DFT results

r²SCAN-L predicts that substitutional Ge on the Cu site (Ge_Cu) (site 1 of 2) in Cu₃AsS₄ (I4̄2m, #121) (substituted fraction x = 1/12) (remark: doubtful: it includes the strain energy of another functional's geometry) has a substitution energy of 1.05 eV. HSE06 predicts that In substituting for Mg in MgLaCuGa (F-43m) (1 in 8) (remark: doubtful: it includes the strain energy of another functional's geometry) has a substitution energy of -0.19 eV. MACE-MPA-0 (machine-learned potential) gives Sn substituting for Zn in LaAu4ZnAl2 (R-3m) (1 in 4) a substitution energy of 0.79 eV. HSE06 predicts that Sb substituting for Ag in Ag2HgSnSe4 (Pmn21) (1 in 8) (remark: doubtful: it includes the strain energy of another functional's geometry) has a substitution energy of 1.64 eV.